Simulation summary

compound	symmetry	method	result
Zn2NBr	Pna21	r2SCAN	first-neighbor distance r(Zn–N) 1.87 Å; first-neighbor distance r(Zn–Br) 2.60 Å
monoclinic CaOSe₂V	No. 12	r2SCAN	first-neighbor distance r(V–O) 1.80 Å; first-neighbor distance r(Ca–O) 2.33 Å; first-neighbor distance r(V–Se) 2.49 Å
Na$_{2}$PdS$_{2}$	Cmc2$_{1}$	r2SCAN	first-neighbor distance r(Pd–S) 2.36 Å; first-neighbor distance r(Na–S) 2.81 Å
LaOI	P4/nmm	r2SCAN+rVV10	first-neighbor distance r(La–O) 2.39 Å; first-neighbor distance r(La–I) 3.48 Å
TiTaO4	I41md	r2SCAN+U	first-neighbor distance r(Ta–O) 1.94 Å; first-neighbor distance r(Ti–O) 1.99 Å
Dy$_{2}$Cr$_{2}$C$_{3}$	C2/m	r2SCAN	first-neighbor distance r(Cr–C) 1.88 Å; first-neighbor distance r(Dy–C) 2.46 Å
V3Te4	C2/m	r2SCAN	first-neighbor distance r(V–Te) 2.74 Å
Cs2NaVF6	C2/m	r2SCAN+U	first-neighbor distance r(V–F) 1.94 Å; first-neighbor distance r(Na–F) 2.25 Å; first-neighbor distance r(Cs–F) 3.11 Å
Ag$_{2}$NiF$_{5}$	Pbam	r2SCAN+U	first-neighbor distance r(Ni–F) 2.01 Å; first-neighbor distance r(Ag–F) 2.28 Å
alpha-TiNI	Pmmn	r2SCAN+rVV10	first-neighbor distance r(Ti–N) 2.00 Å; first-neighbor distance r(Ti–I) 2.81 Å
C$_{6}$O$_{3}$N$_{6}$	P6$_{3}$/m	r2SCAN+rVV10	shortest N–N distance 1.12 Å; first-neighbor distance r(C–O) 1.23 Å; first-neighbor distance r(C–N) 1.31 Å
PtB$_{2}$S$_{4}$O$_{16}$	P-1	r2SCAN+rVV10	first-neighbor distance r(S–O) 1.41 Å; first-neighbor distance r(B–O) 1.46 Å; first-neighbor distance r(Pt–O) 2.01 Å
K$_{2}$AgTaS$_{4}$	Fddd	r2SCAN+rVV10	first-neighbor distance r(Ta–S) 2.29 Å; first-neighbor distance r(Ag–S) 2.55 Å; first-neighbor distance r(K–S) 3.31 Å
Sr$_{3}$Sc$_{4}$O$_{9}$	R3	r2SCAN	first-neighbor distance r(Sc–O) 2.05 Å; first-neighbor distance r(Sr–O) 2.50 Å
triclinic CaNiO₇P₂	No. 2	r2SCAN+U	first-neighbor distance r(P–O) 1.50 Å; first-neighbor distance r(Ni–O) 2.07 Å; first-neighbor distance r(Ca–O) 2.28 Å
Ga$_{2}$(SeO$_{3}$)$_{3}$	P6$_{3}$/m	r2SCAN	first-neighbor distance r(Se–O) 1.71 Å; first-neighbor distance r(Ga–O) 1.93 Å
Pd$_{3}$Zn$_{2}$Al	P-3m1	r2SCAN	first-neighbor distance r(Pd–Al) 2.62 Å; first-neighbor distance r(Pd–Zn) 2.62 Å
Na$_{3}$La$_{2}$(BO$_{3}$)$_{3}$	Amm2	r2SCAN	first-neighbor distance r(B–O) 1.36 Å; first-neighbor distance r(Na–O) 2.35 Å; first-neighbor distance r(La–O) 2.42 Å
BeSnP$_{2}$	I-42d	r2SCAN	first-neighbor distance r(Be–P) 2.20 Å; first-neighbor distance r(Sn–P) 2.52 Å
Ba$_{4}$InO$_{2}$	Ima2	r2SCAN+rVV10	first-neighbor distance r(Ba–O) 2.58 Å; first-neighbor distance r(Ba–In) 3.72 Å
Rb$_{2}$AgCl$_{3}$	Pnma	r2SCAN+rVV10	first-neighbor distance r(Ag–Cl) 2.58 Å; first-neighbor distance r(Rb–Cl) 3.22 Å
NiTeO$_{4}$	P2$_{1}$/c	r2SCAN+U	first-neighbor distance r(Te–O) 1.86 Å; first-neighbor distance r(Ni–O) 2.04 Å
Cs$_{2}$LiAl$_{3}$F$_{12}$	R-3m	r2SCAN	first-neighbor distance r(Al–F) 1.75 Å; first-neighbor distance r(Li–F) 2.06 Å; first-neighbor distance r(Cs–F) 3.02 Å
TeSe3O	P1	r2SCAN+rVV10	first-neighbor distance r(Te–O) 1.88 Å; shortest Se–Se distance 2.32 Å; first-neighbor distance r(Te–Se) 2.53 Å